Crystal; Space group; Theory; Result
RhHf3O; #63; r2SCAN meta-GGA; "r2SCAN BTE mean free path Λ_50 at 50% thermal conductivity accumulation at 300 K 24.5 nm; four-phonon (4ph) share of scattering among the phonons responsible for heat transport at 300 K from the Peierls–Boltzmann equation in r2SCAN 6.1 %; r2SCAN gain in phonon thermal conductivity at 300 K with all elements monoisotopic 0.34 %"
Au3LaSi2; #191; r2SCAN meta-GGA; theoretical VBM–CBM gap 0.00 eV